{"formula": "F occupying the oxygen site in underdense a-InGaZnO4 (ρ = 5.53 g cm⁻³)", "case": "charge -1, as a fluoride ion, with two electrons trapped near it, with F bonded to In at 2.22 Å, In at 2.33 Å, In at 2.55 Å", "xc": "r2SCAN", "remark": "a learned potential made the glass; the ion has left its site, so it's more like an interstitial near a neutral vacancy", "ω_max of the defect (harmonic, host fixed) [1/cm]": 312, "atoms-in-molecules (AIM) charge on that fluorine atom [e]": -0.82}
{"formula": "interstitial Cl in amorphous In-Ga-Zn oxide (In:Ga:Zn = 2:3:1)", "case": "charge -1, as a chloride ion, with Cl bonded to In at 2.48 Å, In at 2.70 Å, In at 2.76 Å", "xc": "r2SCAN", "remark": "a learned potential made the glass", "ω_max of the defect (harmonic, host fixed) [1/cm]": 290, "atoms-in-molecules (AIM) charge on that chlorine atom [e]": -0.64}
{"formula": "fluorine incorporated in place of oxygen in an amorphous oxide of In, Ga and Zn in the atomic ratio 3:1:2", "case": "charge -1, as a fluoride ion, with two electrons trapped near it, with F bonded to Zn at 1.96 Å, Zn at 2.07 Å, Ga at 2.10 Å", "xc": "r2SCAN", "remark": "a learned potential made the glass; in a larger cell the conduction band may take its electrons", "ω_max of the defect (harmonic, host fixed) [1/cm]": 381, "atoms-in-molecules (AIM) charge on that fluorine atom [e]": -0.80}
{"formula": "Cl_O in amorphous In-Ga oxide (In:Ga = 1:2)", "case": "charge -1, as a chloride ion, with two electrons trapped near it, with Cl bonded to Ga at 2.41 Å, Ga at 2.50 Å, In at 2.66 Å, In at 2.71 Å", "xc": "r2SCAN", "remark": "a learned potential made the glass", "ω_max of the defect (harmonic, host fixed) [1/cm]": 277, "atoms-in-molecules (AIM) charge on that chlorine atom [e]": -0.68}
{"formula": "fluorine incorporated in place of oxygen in an amorphous oxide of In, Ga and Zn in the atomic ratio 2:2:1", "case": "charge -1, as a fluoride ion, with two electrons trapped near it, with F bonded to Ga at 1.81 Å, In at 2.16 Å", "xc": "r2SCAN", "remark": "a learned potential made the glass; in a larger cell the conduction band may take its electrons", "ω_max of the defect (harmonic, host fixed) [1/cm]": 558, "atoms-in-molecules (AIM) charge on that fluorine atom [e]": -0.80}
{"formula": "one Cl atom replacing one O atom in a-In2O3", "case": "charge +1, as a chloride ion, with Cl bonded to In at 2.45 Å, In at 2.61 Å, In at 2.68 Å, In at 2.95 Å", "xc": "r2SCAN", "remark": "a learned potential made the glass", "ω_max of the defect (harmonic, host fixed) [1/cm]": 284, "atoms-in-molecules (AIM) charge on that chlorine atom [e]": -0.61}
{"formula": "fluorine incorporated in place of oxygen in an amorphous oxide of In, Ga and Zn in the atomic ratio 1:2:1", "case": "charge -1, as a fluoride ion, with two electrons trapped near it, with F bonded to Ga at 2.01 Å, Ga at 2.17 Å, Zn at 2.49 Å", "xc": "r2SCAN", "remark": "a learned potential made the glass; in a larger cell the conduction band may take its electrons", "ω_max of the defect (harmonic, host fixed) [1/cm]": 305, "atoms-in-molecules (AIM) charge on that fluorine atom [e]": -0.82}
{"formula": "F_i defect in amorphous In-Zn oxide, cation ratio In:Zn = 2:1", "case": "charge state -1, F⁻ ion bound to Zn (2.01 Å), Zn (2.08 Å) and Zn (2.29 Å)", "xc": "r2SCAN", "remark": "a learned potential made the glass", "ω_max of the defect (harmonic, host fixed) [1/cm]": 332, "atoms-in-molecules (AIM) charge on that fluorine atom [e]": -0.80}
{"formula": "Cl on O's site in amorphous Ga-Zn oxide (Ga:Zn = 1:5)", "case": "charge +1, as a chloride ion, with Cl bonded to Zn at 2.16 Å, Zn at 2.70 Å, Zn at 2.71 Å, Zn at 2.77 Å", "xc": "r2SCAN", "remark": "a learned potential made the glass", "ω_max of the defect (harmonic, host fixed) [1/cm]": 299, "atoms-in-molecules (AIM) charge on that chlorine atom [e]": -0.60}
{"formula": "F on O's site in amorphous In-Zn oxide (In:Zn = 1:1)", "case": "charge +1, as a fluoride ion, with F bonded to Zn at 2.16 Å, Zn at 2.17 Å, Zn at 2.29 Å, In at 2.36 Å", "xc": "r2SCAN", "remark": "a learned potential made the glass", "ω_max of the defect (harmonic, host fixed) [1/cm]": 292, "atoms-in-molecules (AIM) charge on that fluorine atom [e]": -0.81}
{"formula": "one added water molecule (whole or as two hydroxyls) in amorphous In-Ga oxide (In:Ga = 3:1)", "case": "charge 0, as two hydroxyls, with O bonded to In at 2.08 Å, In at 2.18 Å, and O bonded to Ga at 2.02 Å, In at 2.11 Å", "xc": "r2SCAN", "remark": "a learned potential made the glass", "ω_max of the defect (harmonic, host fixed) [1/cm]": 3517, "mean QTAIM charge of those O atoms [e]": -1.27}
{"formula": "F_O in amorphous In-Zn oxide (In:Zn = 1:5)", "case": "charge +1, as a fluoride ion, with F bonded to Zn at 2.14 Å, Zn at 2.15 Å, Zn at 2.17 Å, In at 2.56 Å", "xc": "r2SCAN", "remark": "a learned potential made the glass", "ω_max of the defect (harmonic, host fixed) [1/cm]": 280, "atoms-in-molecules (AIM) charge on that fluorine atom [e]": -0.80}